Computed values

Compound; Case; Theory; Remark; Result
Ti(Sn) alloy at 600 K; -; r2SCAN; -; "ΔG_seg at grain boundaries -0.231 eV; solute segregation energy at the strongest trapping site -0.368 eV; ΔV per solute atom 3.405 Å3"
crystalline AlOs/a-Al2O3 interface, interfacial oxygen 7 nm⁻²; -; r2SCAN; a learned potential made the glass; "Φm of the separated electrode 5.019 eV; work per unit area to separate the interface without relaxation 2.918 J m-2"
MoSi2(110)/Si(111) contact with Sb dopant atoms on interfacial Si sites; 1.95×10¹⁴ cm⁻²; HSE06; "the contact is strongly strained; an idealized interface; the same calculation in r2SCAN failed its lab check"; "ΔE_seg (bulk Si → interface) -0.93 eV; E(solute at interface) − E(solute in bulk MoSi2) -2.40 eV; ΔE for impurity transfer (bulk Si → bulk MoSi2) 1.46 eV"
R-3m Bi2Se3(0001) on P-3m1 BaMg2Sb2(0001); -; r²SCAN+rVV10; -; "interfacial work of separation 0.42 J m-2; minimum atom–atom distance between film and substrate 2.84 Å; interface dipole potential 0.43 eV"
P21/c LaVO4(010) on P-4m2 InGaP2(112) [zincblende (110)]; -; r²SCAN+rVV10 with HSE06 band edges; -; "band offset VBM(LaVO4) − VBM(InGaP2) -3.46 eV; band offset CBM(LaVO4) − CBM(InGaP2) -0.13 eV"
La5Si3/Si(111) interface, with F segregated at the interface; -; r²SCAN with HSE06 band edges; this method failed its lab check; "electron barrier height 0.43 eV; hole barrier height 0.69 eV"
Ca5Au2/CdTe(001) interface; -; r2SCAN; -; interfacial energy -2.12 J m-2
Ni(111) on MgSiN2(100) (β-NaFeO2 structure); -; r²SCAN+rVV10 with HSE06 band edges; -; electron barrier height 3.26 eV
cubic TiIr3(111) grown on rosiaite-type PbSb2O6(11-20); -; r²SCAN+rVV10; this method failed a lab check: work of separation; interfacial work of separation 2.66 J m-2
Rh(Mg) alloy at 600 K; -; r2SCAN; -; "ΔG_seg at grain boundaries -0.333 eV; solute segregation energy at the strongest trapping site -0.472 eV; ΔV per solute atom 1.593 Å3"
amorphous Be0.7B0.3O0.84N0.21 on GaN; -; r2SCAN; a learned potential made the glass; "density ρ of the insulating film 2.177 g/cm³; ε∞ of the gate dielectric 2.717"
Cu(001) on top of Li2SiO3(100) (lithium metasilicate type); -; r²SCAN+rVV10 with HSE06 band edges; -; electron barrier height 3.17 eV
hexagonal Cd(0001) on top of t-ZrO2(001); -; r²SCAN+rVV10 with HSE06 band edges; this method failed a lab check: a barrier's change between two metals on one substrate; "electron barrier height 0.73 eV; hole barrier height 4.97 eV"
crystalline Nb3Mg on amorphous HfO2 with 7 O/nm² between them; -; r2SCAN; a learned potential made the glass; "Φm of the separated electrode 3.666 eV; work per unit area to separate the interface without relaxation 2.437 J m-2"
I4/m Nb4N5(100) on I41/amd HfSiO4(101); -; r²SCAN+rVV10 with HSE06 band edges; this method failed a lab check: a barrier's change between two metals on one substrate; "electron barrier height 3.16 eV; hole barrier height 4.13 eV"
Mo8P5 on Si(001); -; r²SCAN with HSE06 band edges; this method failed its lab check; "electron barrier height 0.59 eV; hole barrier height 0.53 eV"
rhombohedral TlBiTe2(01-12) grown on orthorhombic Sr3P4(100); -; r²SCAN+rVV10; -; minimum atom–atom distance between film and substrate 2.63 Å
interface of Al0.9375In0.0625As with Ga0.125Al0.875As, pseudomorphic on GaAs(001); -; HSE06 + spin-orbit coupling; -; "band offset CBM(Al0.875Ga0.125As) − CBM(In0.0625Al0.9375As) 0.048 eV; band offset VBM(In0.0625Al0.9375As) − VBM(Al0.875Ga0.125As) -0.007 eV; calculated band gap Eg of Al0.9375In0.0625As 1.923 eV; calculated band gap Eg of Ga0.125Al0.875As 1.965 eV"
CuAu-type NbIr(110) grown on rhombohedral CaGa2As2(10-14); -; r²SCAN+rVV10; -; "minimum atom–atom distance between film and substrate 2.46 Å; interface dipole potential 1.08 eV"
orthorhombic CsS(101) grown on rhombohedral NaInSe2(10-11); -; r²SCAN+rVV10; -; "interfacial work of separation 0.35 J m-2; minimum atom–atom distance between film and substrate 2.70 Å; interface dipole potential -1.21 eV"
face-centered cubic Th(110) grown on tetragonal AgAlS2(101); -; r²SCAN+rVV10; this method failed a lab check: work of separation; interfacial work of separation 2.11 J m-2
orthorhombic Cu3Sn(001) on top of orthorhombic CaBr2(100); -; r²SCAN+rVV10 with HSE06 band edges; this method failed a lab check: a barrier's change between two metals on one substrate; "electron barrier height 2.93 eV; hole barrier height 2.96 eV"
amorphous SiO2/largely crystalline HfO2 with a layer of Th-Al oxide containing 75% Th and 25% Al; -; r2SCAN; a learned potential made the glass; "Vt shift -0.252 V; extra thickness 2.857 Å; ΔE per cation vs. crystalline oxide 0.525 eV"
cubic BeS(110) grown on orthorhombic LaScO3(001); -; r²SCAN+rVV10; -; "interfacial work of separation 2.15 J m-2; minimum atom–atom distance between film and substrate 1.57 Å; interface dipole potential 2.41 eV"
Pnma LaYO3(110) on P-3m1 Cs2PtC2(10-10); -; r²SCAN+rVV10 with HSE06 band edges; -; "band offset VBM(LaYO3) − VBM(Cs2PtC2) -2.47 eV; band offset CBM(LaYO3) − CBM(Cs2PtC2) 2.37 eV"
PtSn4/SiGe(001) interface; -; r2SCAN; -; interfacial energy 0.63 J m-2
Si0.75Ge0.25 on (001) Si with C substitution for either Ge or Si at the interface; 1.69×10¹⁴ cm⁻²; HSE06; the alloy is an ordered stand-in; "ΔE_seg (bulk Si → interface) -0.04 eV; E(solute at interface) − E(solute in bulk Si0.75Ge0.25) -0.09 eV; ΔE for impurity transfer (bulk Si → bulk Si0.75Ge0.25) 0.04 eV; change in ΔEv and ΔEc (Si0.75Ge0.25 − Si) 0.00 eV"
tetragonal BaO2(001) grown on orthorhombic Ca2Ga2O5(110); -; r²SCAN+rVV10; -; "interfacial work of separation 0.74 J m-2; minimum atom–atom distance between film and substrate 1.95 Å; interface dipole potential -0.93 eV"
a-Al0.5Si0.5N1.17/GaN interface; -; dielectric-dependent PBE0; a learned potential made the glass; calculated Eg (insulator) 4.263 eV
monolayer GeS on ZrTe2; -; r²SCAN+rVV10 with HSE06 band edges; this method failed a lab check: a barrier's change between two contacts, against spectra; "electron barrier height 1.776 eV; hole barrier height 0.623 eV"
Cu2WS4/PbFI bilayer; -; r²SCAN+rVV10; -; "binding energy per unit area 10.35 meV Å⁻²; interlayer spacing 3.533 Å; interface dipole energy 0.061 eV"
NbRh3/SiGe(110) interface; -; r²SCAN with HSE06 band edges; this method failed its lab check; "electron barrier height 0.92 eV; hole barrier height 0.11 eV"